DFT results

At the r²SCAN+rVV10 level, a surface Al atom (bonded to 6 Ru and 2 Al, and to O of the adsorbate; level with the adsorbate-free surface's top heavy atom; one of 2 alike) beside reacted RuO4 (split into O2Ru (on Al and Ru) and 2 × O (on Al and Ru)) on clean RuAl(110) (adsorption density 1.00 nm⁻²) (remark: other products may be lower) shows a min. Al-Ru bond distance of 2.45 Å, an Al-Ru bond length (max) of 2.80 Å, a minimum bond distance r_min(Al–Al) of 2.91 Å, an upper end of the Al–Al bond-length range of 2.93 Å and a d(Al–O_ads) of 1.78 Å.